Calculated properties

Crystal	Space group	System	expt.	Method	Remark	Surface formation energy [J/m2]
Si2CGe (110)	I-42d	5.3 Å slab	-	r²SCAN	-	1.53
rock-salt PbTe (110)	-	9.1 Å slab	-	revPBE	doubtful: it includes the strain energy of another functional's geometry	0.13
Ga2Ge2O7 (001)	C2/c	4.6 Å slab	-	SevenNet-l3i5 (machine-learned potential)	-	0.91
Hf4N3 (100)	I4/mmm	6.7 Å slab	-	r²SCAN	-	1.69
SrCaOsH6	F-43m	(110) surface, 5.2 Å film	-	PW91	doubtful: it includes the strain energy of another functional's geometry	0.68
Ta2NbC3 (10-10)	P-3m1	8.2 Å slab	-	GGA-PBE	-	3.23
CuPt-ordered In0.5Ga0.5Sb (11-20)	-	6.8 Å slab	-	PET-MAD-S 1.6+D3(BJ) (machine-learned potential)	-	0.62
HfZr2N3	P-3m1	(10-10) surface, 11.1 Å film	-	GGA-PBEsol	-	2.83
Pb4TeSSe2 (100)	I4/mmm	6.2 Å slab	-	PET-OMat-S (machine-learned potential)	-	0.08
Cr	Im-3m	(001) surface, 4.2 Å film	Cr (bcc, Im-3m): mean surface energy 2.2 J/m²	MACE-MPA-0 (machine-learned potential)	-	3.21
BiSb (010)	P21/m	11.2 Å slab	-	PET-MAD-S 1.6 (machine-learned potential)	-	0.55
ZrSi2 (001)	Fddd	8.9 Å slab	-	GGA-PBEsol	-	1.87
CoGe (110)	Pm-3m	12.2 Å slab	-	AM05	doubtful: it includes the strain energy of another functional's geometry	0.86
AgCuAs2S2	Pmn21	(100) surface, 7.8 Å film	-	PET-OMAD-S (machine-learned potential)	-	0.38
wurtzite BeO (11-20)	-	10.8 Å slab	-	GGA-PBEsol	-	1.59
rh-In2O3 (0001)	-	9.7 Å slab	-	WC	doubtful: it includes the strain energy of another functional's geometry	1.21
HfTaNbC3 (110)	I4mm	4.5 Å slab	-	GGA-PBEsol	-	1.99
Ta3Ge4Si2	C222	(001) surface, 13.3 Å film	-	GGA-PBEsol	-	2.00
Mg3P2 (111)	Pn-3m	6.9 Å slab	-	PET-OMAD-S+D3(BJ) (machine-learned potential)	-	0.71
Ca2N	R-3m	(11-20) surface, 7.1 Å film	-	WC	doubtful: it includes the strain energy of another functional's geometry	0.99
YTaC2 (10-10)	R-3m	3.8 Å slab	-	DFT-LDA	-	3.17
ordered W0.5Mo0.5Si2 (010)	Cmmm	7.8 Å slab	-	GGA-PBEsol	-	2.65
WC-type TaC (11-20)	-	9.1 Å slab	TaC (phase not stated): mean surface energy 1.29 J/m² (1373 K)	GGA-PBEsol	-	2.86
HfZr2CN2 (010)	Immm	6.9 Å slab	-	WC	doubtful: it includes the strain energy of another functional's geometry	1.80
Ru5Rh (100)	C2/m	6.5 Å slab	-	GGA-PBEsol	-	2.85
W	Im-3m	(110) surface, 6.7 Å film	W (Im-3m): mean surface energy 2.9 J/m² (crystal-vapor)	GGA-PBEsol	-	3.68
ordered Mg0.5Zn0.5O (11-20)	P3m1	8.2 Å slab	-	GGA-PBE	-	1.10
BiTaTe4 (100)	Pmn21	3.9 Å slab	-	GGA-PBE	doubtful: it includes the strain energy of another functional's geometry	0.09
hexagonal close-packed Ru (10-10)	-	9.3 Å slab	-	PET-OMAD-S (machine-learned potential)	-	3.21
InGa2As2Sb (11-20)	P3m1	6.4 Å slab	-	GGA-PBE	-	0.39
Cd2Mn3Te5 (11-20)	R3m	6.8 Å slab	-	GGA-PBEsol	not the ground state	0.35
wurtzite AlAs	P63mc	(10-10) surface, 6.9 Å film	-	WC	doubtful: it includes the strain energy of another functional's geometry	0.69